Computed values

When conversion of surface-bound cyclo[C(CH)CCCHCH(O)] to cyclo[C(CH)CCCCH(O)] by O adatoms, with OH* as co-product, on Ir(100) is calculated with optB88-vdW//rev-vdW-DF2 (remark: not checked against measurements), the ΔE_rxn (species adsorbed separately) is 0.44 eV.